First-principles data

Within r²SCAN with HSE06 band edges, Ag in an interstitial position in ordered In0.125Al0.875N in Cm, monoclinic (ordered structure, atoms exchanged with the bulk elements) (remark: a lower state may be missing; not checked against measurements) is found to have a formation energy with the Fermi level at midgap of 5.94 eV and a ground-state defect charge for E_F − E_V = E_g/2 of 1 e.
O-site Te in monoclinic ZrO2 (on O bonded to 4 Zr at 2.21 Å on average, magnetization 1 μB per cell at charge +5 and 0 μB per cell at charge +4, not the lowest-energy form at charge +4) was studied in HSE06 (remark: it has rearranged away from the named sites; one charge is never the lowest (negative U); an unsure charge correction; such values missed their lab check), where its relaxation energy in charge state +5, from the equilibrium geometry of charge state +4 equals 0.89 eV, its Huang–Rhys S of the final charge state +5 after a vertical transition at the geometry of charge state +4 equals 30, its effective phonon energy ħΩ in charge state +5, along the +5/+4 configuration coordinate equals 23 meV, its relaxation energy in charge state +4, from the equilibrium geometry of charge state +5 equals 0.91 eV, its Huang–Rhys S of the final charge state +4 after a vertical transition at the geometry of charge state +5 equals 30 and its effective phonon energy ħΩ in charge state +4, along the +5/+4 configuration coordinate equals 24 meV.
the fragmentation of adsorbed Ta(CH3)F4 into TaF4 and CH3 adspecies on Al-terminated Al3Ta(110) was studied in optB88-vdW//rev-vdW-DF2 (remark: the same calculation in rev-vdW-DF2 missed its lab check), where its E_TS − E_IS, with the adsorbed reactant as initial state equals 0.28 eV.
Within r²SCAN+rVV10, Hf0.5Zr0.5O2 in the polar orthorhombic Pca2_1 structure with Y replacing 3.12% and Ga replacing 3.12% of the cations, charge-balanced by vacancies on 1.56% of the O sites (stress-free boundary conditions, one quasirandom Hf15Zr15YGaO63 simulation cell, whole-cell polarization switching that swaps polar and spacer layers) (remark: not checked against measurements) is found to have a ΔE(reversed − initial), same dopant site occupancy of 13.1 meV per formula unit and a switched charge density along c divided by two (P_s) of 48.1 μC cm⁻².